First-principles data

the (-211) twin boundary in monoclinic HfO2 was studied in DFT-PBEsol (remark: from thin grains and few k-points, so it can be tenths of an eV off; the two grains' band edges are offset, which narrows the gap), where its highest occupied state energy referenced to the bulk valence-band maximum equals 0.17 eV and its lowest empty level relative to the bulk CBM equals 0.19 eV. Within DFT-r2SCAN, the Σ5 (210)[001] symmetric tilt grain boundary in diamond-cubic C (remark: from thin grains and few k-points, so it can be tenths of an eV off) is found to have a highest occupied state energy referenced to the bulk valence-band maximum of -0.15 eV and a lowest empty level relative to the bulk CBM of -0.59 eV. Within DFT-r2SCAN, the rock-salt MgO Σ3 (110)/(114)[1-10] asymmetric tilt grain boundary (remark: from thin grains and few k-points, so it can be tenths of an eV off; the two grains' band edges are offset, which narrows the gap) is found to have a highest occupied state energy referenced to the bulk valence-band maximum of 0.66 eV and a lowest empty level relative to the bulk CBM of -1.27 eV. Within DFT-PBEsol, the Σ9 (771)/(-5-57)[1-10] asymmetric tilt grain boundary in diamond-cubic Si (remark: from thin grains and few k-points, so it can be tenths of an eV off; the two grains' band edges are offset, which narrows the gap; a lower structure may exist; may depend on the cell's size) is found to have a highest occupied state energy referenced to the bulk valence-band maximum of -0.08 eV and a lowest empty level relative to the bulk CBM of 0.05 eV. Within DFT-PBEsol, the (102)[010] symmetrical tilt grain boundary in SnO2 with the rutile structure (remark: from thin grains and few k-points, so it can be tenths of an eV off) is found to have a highest occupied state energy referenced to the bulk valence-band maximum of 0.02 eV and a lowest empty level relative to the bulk CBM of -0.11 eV. Within DFT-PBEsol, the (321) twin boundary in rutile TiO2 (remark: from thin grains and few k-points, so it can be tenths of an eV off; may depend on the cell's size; a lower structure may exist; the boundary is a wide layer) is found to have a highest occupied state energy referenced to the bulk valence-band maximum of -0.18 eV and a lowest empty level relative to the bulk CBM of 0.09 eV. Within DFT-r2SCAN, the (112) twin boundary in β-Ga2O3 (remark: from thin grains and few k-points, so it can be tenths of an eV off; the two grains' band edges are offset, which narrows the gap) is found to have a highest occupied state energy referenced to the bulk valence-band maximum of 0.30 eV and a lowest empty level relative to the bulk CBM of -0.15 eV. the Σ9 (771)/(-5-57)[1-10] asymmetric tilt grain boundary in diamond-cubic Ge was studied in DFT-r2SCAN (remark: from thin grains and few k-points, so it can be tenths of an eV off; the two grains' band edges are offset, which narrows the gap; a lower structure may exist), where its highest occupied state energy referenced to the bulk valence-band maximum equals -0.09 eV and its lowest empty level relative to the bulk CBM equals 0.01 eV.